BiI3/WSe2 heterobilayer; r2SCAN+rVV10; binding energy: 12.2 meV/Å²; spacing: 3.66 Å; interface dipole: -0.0240 eV
PtTeSe/MoSSe heterobilayer; r2SCAN+rVV10; binding energy: 16.3 meV/Å²; spacing: 3.46 Å; interface dipole: 0.124 eV
SnSe2/GaS heterobilayer; r2SCAN+rVV10; binding energy: 12.5 meV/Å²; spacing: 3.50 Å; interface dipole: 0.0261 eV
TiNBr/BiOI heterobilayer; r2SCAN+rVV10; binding energy: 10.8 meV/Å²; spacing: 3.60 Å; interface dipole: 0.000587 eV